DFT results

a 180° wall with an (010) wall plane in the polar o-phase (Pca2_1) of Hf₀.₈₂₁Y₀.₀₈₉Nb₀.₀₈₉O₂ (tetragonal distortion of opposite sign in the two domains, polar layers at the same height, Pbca locally, 1 random configuration, cell size 168 sites) was studied in r2SCAN+rVV10, where its mean Hf bond length inside a domain equals 2.147 Å, its mean Y bond length inside a domain equals 2.274 Å, its mean Nb bond length inside a domain equals 2.071 Å and its avg. Hf bond length, DW region equals 2.145 Å.

Within rev-vdW-DF2, Ir(PF₃)₃ adsorbate on IrSi(011) with Si termination, indexed with axes b < a < c is found to have a sum of net atomic Bader charges over the adsorbate of -0.29 e, a ΔΦ (after minus before adsorption) at one adsorbate per 1.57 nm² of 0.01 eV and a highest harmonic vibrational frequency of the adsorbate of 867 cm-1.